First-principles data

crystal, symmetry, system, theory, remark, result
O vacancy with 2 Al substituting for 2 neighboring Hf near the a-HfO2/a-InGaZn4O7 interface, -, 0.2 Å into the a-HfO2 from interface 1, HISS, one site in one model; the defect moves or rebonds away from this site; a lower structure may be missing; includes a wider rearrangement of the stack; a hybrid's energy for a metal is a doubtful reference; not checked against measurements, passivation reaction energy (negative if exothermic) exchanging atoms with fcc Al and hcp Hf (Fermi level at mid-gap of amorphous InGaZn4O7) 8.61 eV
α-alumina, -, "sulfur substituting for oxygen, spin-polarized, total moment 1 μB at charge state +3 and 0 μB at charge state +2, not the lowest-energy structure but a metastable one at charge state +2", DD-r²SCAN, it has rearranged away from the named sites; one charge is never the lowest (negative U); such values missed their lab check, "E(q = +3, Req of q = +2) − E(q = +3, Req of q = +3) 2.03 eV; E(q = +2, Req of q = +3) − E(q = +2, Req of q = +2) 2.91 eV"
fluorinated (-111) surface of monoclinic HfO2 with 18.3 F atoms per nm², -, "reaction Hf* + 4 F* + CH4(g) → Hf vacancy + HfF3(CH3)(g) + HF(g) at a top Hf atom (originally bonded to already come out onto the surface, 6.3 Å from its site, and has 6 F), 1.31 nm² supercell with the surface rebuilt", RPBE//r²SCAN+rVV10, "r2SCAN+rVV10 missed its lab check on which materials etch; the surface has many rebuilt forms, and lower ones may exist; the surface is metastable, as it has a lower form", overall reaction energy per atom removed 3.24 eV
gaseous Mo(NtBu)2⁻, -, "quartet, anion of: bis(tert-butylimido)molybdenum", B2GP-PLYP-D3(BJ)//ωB97X-D3(BJ), "the doublet is spin-contaminated, so the true gap may differ much", electronic energy difference E(doublet) − E(quartet) 0.16 eV
w-Zn0.67Mg0.33O with 8.33% In and 4.17% compensating vacancies on the cation sublattice, -, "0 GPa, Zn26Mg16In4O48 quasirandom supercell, single configuration", LDA, not checked against measurements, unit-cell edge length a 3.292 Å; unit-cell parameter c 4.914 Å
Ru(10-11) with adsorbed CCHCH(O)CCC, -, -, RPBE//rev-vdW-DF2, the same calculation in rev-vdW-DF2 missed its lab check, "formation energy relative to CH4(g), H2O(g) and H2(g) 8.97 eV"
Si3N4/Al0.25Ga0.75N stack with interfaces on the polar Al0.25Ga0.75N faces, -, N atom (bonded to 3 Si at 1.76 to 1.82 Å; 3.3 Å from the defect's centre; 1.5 Å into the amorphous Si3N4 from the interface at the N face (000-1) of Al0.25Ga0.75N) at an N vacancy (charge +1; 1.4 Å into the amorphous Si3N4 from the interface at the N face (000-1) of Al0.25Ga0.75N) in a stack, HSE06 ΔSCF, atoms' shifts narrowly missed their lab check; one small model of the interface; atoms move off their sites; includes this model's interface dipole, N 1s core-level shift relative to the mean binding energy inside defect-free Al0.25Ga0.75N 0.62 eV
a-MoO3 surface (4.1 OH nm⁻²) representing the native oxide of molybdenum, -, "HfCl4 adsorbed on a full inhibitor layer of acetic acid (bound by AcOH + OH* → C2H3O2* + H2O; 4.1 per nm²), less one molecule per cell,, A = 1.46 nm² per cell", r²SCAN+rVV10, a better pose may have been missed; one patch of a glass that a learned potential made; the reference layer relaxed to a lower form, "shortest distance from the molecule's Hf to an inhibitor's O 2.44 Å; closest Hf···O contact, Hf of the molecule to O of the surface 2.20 Å; Hf height of the precursor above the pristine layer's top heavy atom 0.4 Å; q_Bader of the adsorbed molecule -0.05 e"
4H-silicon carbide, -, "nitrogen interstitial, spin-polarized, total moment 1 μB at charge state 0 and 0 μB at charge state -1, not the lowest-energy structure but a metastable one at charge state -1", HISS, such values missed their lab check, "E(q = 0, Req of q = -1) − E(q = 0, Req of q = 0) 1.18 eV; dimensionless Huang–Rhys coupling constant S for the defect relaxing in charge state 0 from its charge -1 geometry 24; 1D effective phonon energy ħΩ, charge 0, 0/-1 CCD 46 meV; E(q = -1, Req of q = 0) − E(q = -1, Req of q = -1) 0.78 eV; dimensionless Huang–Rhys coupling constant S for the defect relaxing in charge state -1 from its charge 0 geometry 14; 1D effective phonon energy ħΩ, charge -1, 0/-1 CCD 53 meV"
amorphous In-Ga mixed oxide with a molar In-to-Ga ratio of 1:2, -, "H atom (neighbours In at 1.93 Å (which has 4 O), In at 2.03 Å (4 O); nearest O at 2.77 and 2.79 Å) at an O vacancy holding one H (charge 0; as H on metal; the missing O was bonded to 2 In and 1 Ga; nearest metals In at 1.8 Å, Ga at 1.9 Å, In at 2.4 Å, Ga at 3.2 Å and Ga at 3.3 Å)", r2SCAN, not checked against measurements; a learned potential made the glass; it may ionize in a larger cell; this form is never the stable one in HSE06, isotropic part of the ¹H hyperfine tensor 176 MHz; ¹H hyperfine interaction along the principal axis of weakest coupling 167 MHz; A_mid(¹H) (hyperfine principal value of intermediate magnitude) 170 MHz; principal ¹H hyperfine coupling constant of greatest magnitude 192 MHz
CH3CH(CH3)N adsorbed on Ni(111), -, -, optB88-vdW//rev-vdW-DF2, the same calculation in rev-vdW-DF2 missed its lab check, "formation energy relative to CH4(g), NH3(g) and H2(g) 1.21 eV"
Si2N2O, Cmc21, "vacancy of Si next to interstitial H, in its lowest form at each charge", r2SCAN, not checked against measurements, "V_rel (q = -2, EF = VBM) 8.0 Å3; relaxation volume ΔV_rel of the -2 charge state, Fermi energy at the conduction band edge -13.3 Å3"
W lattice-matched in-plane to an Zr(0001) substrate, -, 1 monolayer, r²SCAN+rVV10, the slab's magnetism may be an artefact, "surface work function 4.76 eV; shortest distance between the first layer and substrate Zr atoms 2.64 Å; surface-layer spin moment per atom, magnitude, from Hirshfeld analysis 0.01 μ_B; d-band center (εd) of the topmost layer relative to EF 0.65 eV"
ZrCp(NMe2)3 adsorbed on bare Ir(111), -, "coverage 0.98 per nm², reacted: split into ZrC9H17N2 (on Ir) and C2H6N (on Ir), 1 Zr-N bond opened", rev-vdW-DF2, the same calculation in r2SCAN+rVV10 missed its lab check; other products may be lower, "ΔE_ads, reactive, from the gas phase (exothermic < 0) -2.94 eV"
parallel bilayer of SnS2 on GaS in AbbA AbC stacking, -, "site letters run upward, cations lowercase and anions uppercase, layers constrained to equal in-plane lattice constants", HSE06-D3(BJ) on r²SCAN+rVV10 geometries, "not checked against measurements; sensitive to the layer spacing, which this method didn't relax", E − E(AbbA BcA) 96.27 meV per unit cell
Si(OH)(CH3)2(OSiH3) + HF → SiF(OH)(CH3)2 + SiH3(OH) (in water), -, "un-ionized molecules at 1 M in pure water, without explicit solvation", r²SCAN-D4/SMD//B3LYP-D4, checked against only a few measurements; the continuum hydrates HF too weakly, G(products) − G(reactants) at 25 °C -38.2 kJ mol⁻¹
a Si vacancy near the interface of SiO2 on the polar faces of 4H-SiC, -, "0.7 Å into the 4H-SiC from interface 1, the Si face, (0001), of 4H-SiC against SiO2, at a site bonded to 3 C + 1 O", r2SCAN, one site in one model; a metastable level in HSE06; the defect moves or rebonds away from this site; includes a wider rearrangement of the stack; not converged with the cell's size; the same calculation in HSE06 missed its lab check, "ε(+1/-2) − E_VBM, 4H-SiC 1.71 eV"
gaseous Ge2, -, name: digermanium, CCSD(T)//ωB97X-D3(BJ), not checked against measurements, vertical ionization potential 7.62 eV; IP_ad 7.60 eV; EA_vert 2.05 eV; EA_ad 2.05 eV; vertical photodetachment energy of the anion 2.13 eV
Ga1 La1 Mg1, #189, r2SCAN-relaxed structure, LAK + Boltzmann transport with a constant mean free path, the same calculation in r2SCAN missed its lab check; so anisotropic that a polycrystal's value can lie far from the mean, "weak-field ordinary Hall coefficient at 295 K with the magnetic field along the a axis -110 ×10⁻¹⁰ m³/C; RH (ordinary, B → 0, B ∥ c, T = 295 K, negative if electron-like) 138 ×10⁻¹⁰ m³/C; direction-averaged initial slope dρ_H/dB of the ordinary Hall resistivity at 295 K (negative if electron-like) -27.6 ×10⁻¹⁰ m³/C"
IGZO, #10, "defect pair of the oxygen self-interstitial and magnesium substituting for zinc, Ga and Zn ordered in rows, charge +1, spin 1/2, about Cs symmetry, nucleus: O with 2 Ga at 1.86 to 2.14 Å, 1 Mg at 1.97 Å and 1 Zn at 1.98 Å, 2.58 Å from the atom with the most spin, mean of 2 alike", HSE06, -, p-orbital spin population in the atom's PAW sphere 0.025 electrons
the gas-phase dissociation HCOOH⁺ → HCO⁺ + OH, -, parent molecule: formic acid, ωB97M-V//ωB97X-D3(BJ), not checked against measurements, D(0 K) 1.70 eV
fourth transition state in the aqueous cleavage of the Si-N bond of Si(OH)2F-NHSiH3 (a cluster model of silicon nitride) by F⁻, -, "3 further explicit waters, etchant at 1 mol/L, associative path; at this point: Si-N breaks", ωB97M-V/SMD//B3LYP-D4, -, Si(central)–N(leaving) Wiberg index 0.23; intrinsic atomic orbital partial charge on the central silicon atom 1.93 e; q_IAO(leaving N) -0.97 e
Ca3Al2Ge2, Immm, "r2SCAN structure, axes a < b < c", HSE06 + Boltzmann transport with a constant mean free path, the same calculation in r2SCAN missed its lab check; so anisotropic that a polycrystal's value can lie far from the mean, apparent carrier concentration from the magnitude of the mean Hall coefficient at 295 K 2.79 ×10²² cm⁻³; Hall-effect mobility at 295 K per nm of carrier mean free path 0.591 cm²/Vs
gallium arsenide, #216, "substitutional Tl on the Ga site at the (111) extrinsic stacking fault, charge q = 0, vs. the same site in the bulk crystal", HSE06 on r²SCAN geometries (VASP), not checked against measurements, "segregation energy E_seg (negative if favorable) in locally cubic stacking, 1.2 Å from the fault center on the anion-face side 0.002 eV; site energy at 2.0 Å from the fault center toward the cation face (hexagonal stacking) -0.030 eV"
polar o-ZrO2 with 6.25% of the cations replaced by Y and 1.56% of the O sites left vacant as compensation, -, "(111) layer under equibiaxial strain of -3%, one Zr30Y2O63 special quasi-random cell, domain-wall-free polarization reversal through the tetragonal phase", r²SCAN+rVV10, not checked against measurements, "end-point energy difference of the switching path (final minus initial) at fixed dopant arrangement 14.8 meV per formula unit; ½ΔP on switching, c-axis component 49.7 μC cm⁻²; spontaneous polarisation normal to the film surface, Ps,⊥ 30.0 μC cm⁻²"
the gas-phase dissociative ionization e⁻ + InMe2(NSi2H6) → InMe(NSi2H6)⁺ + CH3 + 2 e⁻, -, -, r²SCAN-D4//ωB97X-D3(BJ), not checked against measurements, thermochemical threshold Eth(0 K) 8.83 eV
CH3CH2CH3 on the Si/Ti-terminated C54 TiSi2(131) surface (a < b < c setting), -, -, rev-vdW-DF2, this method missed its lab check, adsorbate binding energy (negative = attractive) -0.68 eV; energy of formation from CH4(g) and H2(g) 0.65 eV
MeSH adsorbed on amorphous SiO2 with 4.1 F per nm², -, 0.69 intact molecules per nm², RPBE-D3//r²SCAN+rVV10, "not checked against measurements; one small patch, and a learned potential made the glass; the surface is metastable, as it has a lower form", "electronic adsorption energy ΔE_ads, exothermic negative -0.36 eV"
V_O near the interface of orthorhombic Hf0.5Zr0.5O2 with its (100) face on amorphous SiO2, -, "1.8 Å into the orthorhombic Hf0.5Zr0.5O2 from interface 2, total charge +1, reaction: H in the O vacancy → the vacancy + H on a nearby anion", r²SCAN + transition-state theory with a kT/h prefactor, one path at one site in one model; an end point may not be fully relaxed; not checked against measurements, "log10 k_−1 (k_−1 in s⁻¹, reverse step, ZPE-corrected) at 125 °C 3.9; log10 k_−1 (k_−1 in s⁻¹, reverse step, ZPE-corrected) at 400 °C 7.8"
the sublimation 1/2 Y2(C5H4Me)4(OiPr)2(s) → YC15H21O(g), -, "molecular crystal, space group P21/c, 2 formula units per primitive cell", r²SCAN-D4//rev-vdW-DF2, the same calculation in rev-vdW-DF2 missed its lab check on differences between like compounds, "ΔE_sub (static, no vibrations) 189.1 kJ mol⁻¹; latent heat of sublimation at 298 K, estimated by subtracting 2RT from the static energy 184.1 kJ mol⁻¹"
gas-phase reaction MoCl4(PMe3)2 + H2 → MoHCl3(PMe3)2 + HCl, -, -, r²SCAN-D4//PBE0-D3(BJ), not checked against measurements; oxidative addition wasn't searched, "Δ‡H (one step, 298 K, from separated reactants) 112.6 kJ mol⁻¹"
hexafluoroacetylacetone (enol) adsorbed on bare rutile TiO2(110), -, "coverage 0.87 per nm², intact", ωB97M-V//r²SCAN+rVV10, "not checked against measurements; depends on the slab's thickness; at best metastable, as a reacted form is lower in r2SCAN+rVV10", "electronic adsorption energy ΔE_ads, exothermic negative -1.98 eV"